Simulation summary

Within DFT-r2SCAN, Zn3CdO4 (P-43m) (remark: doubtful: it includes the strain energy of another functional's geometry) is found to have an energy relative to the composition-weighted average of ZnO and CdO in their F-43m forms of 24.56 meV/atom.